| Compound | System | Functional | Remark | Result |
|---|---|---|---|---|
| individual Ni adatom on the (2×1) reconstruction of Si(100) with all dimer atoms singly Cl-terminated | - | HSE06+D3(BJ)//r²SCAN+rVV10 | the same calculation in r2SCAN+rVV10 missed its lab check on metal adatoms; it lies within the top layers, so is no ordinary adatom | adatom adsorption energy, E_ads = E(slab+atom) − E(slab) − E(atom) -3.127 eV |
| second intermediate in the aqueous cleavage of the Si-N bond of SiH2(NH2)-NHSiH3 (a cluster model of hydrogen-rich nitride or polysilazane) by water | 3 further explicit waters, in pure water, associative path; at this point: adduct | B3LYP-D4/C-PCM | - | length of the Si–N bond to the leaving group 2.019 Å; Si–O distance to the incoming group 1.637 Å; ∠(new ligand–central atom–leaving group) 94 degrees |